First-principles data

Task: estimate the r2SCAN+D3(BJ)-ATM+SOC result for Ag₃Sc₂ (I4/mmm).
Answer: near-Fermi-level density of states (DOS, window half-width ≈ 0.4 eV) 0.633 states/eV per atom

Q: What does mBEEF give for the (100) surface of HfTaAu (P4/nmm) (5.1 Å film)?
A: The work function Φ is 3.8 eV.

Task: estimate the DFT-r2SCAN result for a Cu₃VO₆(110) slab (Cmc2₁) (13.2 Å film).
Answer: CBM depth below vacuum 6.1 eV

Task: estimate the PET-OMat-S (machine-learned potential) result for AuPt₂Fe (P4/mmm).
Answer: E_f -0.1 eV/atom

Q: What does BEEF-vdW give for a (101)-oriented film of NiPtTa₄ (about 8 Å thick, with Pd for the outermost Ni)?
A: The work function Φ is 4.7 eV.

Task: estimate the r2SCAN+D3(BJ) result for an isolated sheet of Cu₂Sb₂Se₅ (C2/m) (2 layers).
Answer: work function Φ 5.6 eV

Q: What does r2SCAN+rVV10 give for substitutional zirconium in Ir (1 in 27)?
A: The near-Fermi-level density of states (DOS, window half-width ≈ 0.4 eV) is 0.864 states/eV per atom.

Task: estimate the DFT-r2SCAN result for an AlAg₂(010) slab (Cm) (8.7 Å film) (remark: doubtful).
Answer: near-Fermi-level density of states (DOS, window half-width ≈ 0.2 eV) 0.296 states/eV per atom

Q: What does SevenNet-0 (machine-learned potential) give for a Zn₂PdHf(110) slab (F4̄3m) (4.4 Å film)?
A: The surface formation energy is 1.2 J/m².

Task: estimate the DFT-HSE06 result for LaPdSn (P-62m).
Answer: calculated E_gap 0.0 eV

Q: What does DFT-HSE06 give for ScInGaN3 (P3m1)?
A: The calculated maximum gap around the Fermi energy is 1.965 eV and the calculated ε(lowest unoccupied) − ε(highest occupied) is 1.965 eV.

Q: What does N12 give for a nitrogen-on-oxygen substitution (3-fold site) in orthorhombic CuGeO₃ (1 in 18) (remark: not the ground state)?
A: The total spin moment ms of the cell is 4.989 μB and the maximum local spin moment is 0.588 μB.